Computed values

formula	space group	case	measured	functional	remark	result
In3GaPSb2As	Pmm2, no. 25	-	-	PBEsol+SOC	-	calculated VBM–CBM gap 0.00 eV
YGa2N3	P-3m1, no. 164	-	-	r²SCAN+rVV10	-	bulk elastic modulus 204 GPa
W4MoN5	Cm, no. 8	under an applied pressure of 4 GPa	-	PBE	-	atomic volume 10.2 Å³ per atom
Sc5Ga2N7	R-3m, no. 166	-	-	PET-OMat-S (machine-learned potential)	-	formation energy -1.40 eV atom⁻¹
Li2Pd3TeO8	R-3m, no. 166	-	-	SevenNet-l3i5 (machine-learned potential)	-	atomic volume 12.5 Å³ per atom
rubidium tetrachloroplatinate(II) (Rb2PtCl4)	P4/mmm, no. 123	-	-	PET-OMAD-S (machine-learned potential)	-	elastic stiffness coefficient c44 7.64 GPa; polycrystalline Poisson's ratio ν (Hill average) 0.247; longitudinal wave velocity of the polycrystalline aggregate 2.414 km/s; isotropic aggregate V_S 1.399 km/s; θ_D from elastic constants 146.2 K
ellisite (Tl3AsS3)	R3m, no. 160	under an applied pressure of 2 GPa	Tl3AsS3 (R3m): melting point = 295 °C, or 568 K (incongruent, decomposes on fusion, freezing-point curves)	r²SCAN	-	melting point 817.0 K
Zr4Ge3Sn	P3m1, no. 156	+1.2% (0001) biaxial strain	-	PBEsol	-	lattice parameter a 3.611 Å; c lattice constant 15.30 Å; calculated density 6.739 g/cm3; mean distance to the closest neighbouring atom 2.695 Å; shortest Zr–X distance (X in the first shell) 2.715 Å; longest Zr–neighbour distance in the first coordination sphere 3.611 Å
strontium hydride chloride (SrHCl)	P6_3/mmc, no. 194	-	-	PET-OMAD-S (machine-learned potential)	-	bulk elastic modulus 41 GPa
TiTaSi2	R-3m, no. 166	-1% (0001) biaxial strain	-	MACE-MPA-0 (machine-learned potential)	-	atomic volume 16.2 Å³ per atom
Ag2Al3	P-3m1, no. 164	-3% uniaxial deformation along [0001]	-	r²SCAN	-	lattice parameter a 4.381 Å; c lattice constant 5.211 Å; calculated density 5.688 g/cm3; mean distance to the closest neighbouring atom 2.542 Å; shortest Al–X distance (X in the first shell) 2.509 Å; longest Al–neighbour distance in the first coordination sphere 3.121 Å
Ir2Cu	I4/mcm, no. 140	-2% (001) biaxial strain	-	PBEsol	-	calculated VBM–CBM gap 0.00 eV
KLiH2S2	P-4m2, no. 115	-	-	PBEsol	-	formation energy -0.65 eV atom⁻¹
Li4NaF5	I4/mmm, no. 139	-	-	HSE06+D3(BJ)	-	calculated direct band gap 10.24 eV
ceria (cerium(IV) oxide)	Fm-3m, no. 225	-	a = 5.411 Å (fluorite, powder, after six TPR/OSC redox cycles, XRD), density = 7.22 g/cm³	PBE	-	lattice parameter a 5.464 Å; calculated density 7.009 g/cm3; mean distance to the closest neighbouring atom 2.366 Å; minimum nearest-neighbour distance for Ce 2.366 Å
K2MgCrF6	I4/mmm, no. 139	under an applied pressure of 5 GPa	-	TASK	-	largest local spin magnetic moment μ_spin 3.612 μ_B
In2AlN3	C2/m, no. 12	-	-	r²SCAN	-	mean In-site bond distance (CN = 6) 2.275 Å
beta-cobalt monoaluminide	-	-	-	AM05	-	near-Fermi-level density of states (DOS, window half-width ≈ 0.2 eV) 0.451 states/eV per atom; average electron speed at the Fermi level 3.107 10⁵ m/s
RuRh	C2, no. 5	under an applied pressure of 16 GPa	-	PET-OMAD-S (machine-learned potential)	-	atomic volume 12.8 Å³ per atom
MoZr2N3	P-3m1	on the lattice of HfZr2N3	-	LDA (VWN)	-	near-Fermi-level density of states (DOS, window half-width ≈ 0.2 eV) 0.516 states/eV per atom
AgCuPdSn	R3m, no. 160	under an applied pressure of 9 GPa	-	PBEsol	-	atomic volume 15.0 Å³ per atom
Ti3CN2	C2/m, no. 12	Immm ordering	-	LDA	-	near-Fermi-level density of states (DOS, window half-width ≈ 0.4 eV) 0.356 states/eV per atom
SnSc2Se4	I-4m2, no. 119	-	-	PBEsol	-	atomic volume 24.5 Å³ per atom
W3TaSe3Te5	Pm, no. 6	-	-	r²SCAN+D3(BJ)	-	atomic volume 24.2 Å³ per atom
CaF2-type cobalt disilicide	-	-	-	AM05	-	near-Fermi-level density of states (DOS, window half-width ≈ 0.2 eV) 0.341 states/eV per atom; average electron speed at the Fermi level 7.489 10⁵ m/s
HgZnS2	P3m1, no. 156	-1% (0001) biaxial strain	-	Stillinger-Weber (force field)	-	atomic volume 22.1 Å³ per atom
TaVN2	P-3m1, no. 164	-	-	MACE-MPA-0 (machine-learned potential)	-	elastic stiffness coefficient c44 95.38 GPa; polycrystalline Poisson's ratio ν (Hill average) 0.313; longitudinal wave velocity of the polycrystalline aggregate 6.288 km/s; isotropic aggregate V_S 3.279 km/s; θ_D from elastic constants 507.8 K
MnCuCoNi5	Pmmm, no. 47	-	-	r²SCAN	-	magnetic moment 1.03 μB/atom
BaSrHf2O6	P4/mmm, no. 123	applied [110]–[001] shear of +3.6%	-	SCAN	doubtful	hole eff. mass (directional harmonic avg.) 1.293 m0
Ga4PN3	P-43m	-	-	GFN1-xTB (tight binding)	-	bulk elastic modulus 85 GPa
AgAu2In	F-43m, no. 216	at the lattice parameters of AgCu2In	-	r²SCAN	-	near-Fermi-level density of states (DOS, window half-width ≈ 0.2 eV) 0.220 states/eV per atom; average electron speed at the Fermi level 15.39 10⁵ m/s
HfZrMo2N4	P-6m2, no. 187	-1% (0001) biaxial strain	-	PBE	-	calculated VBM–CBM gap 0.00 eV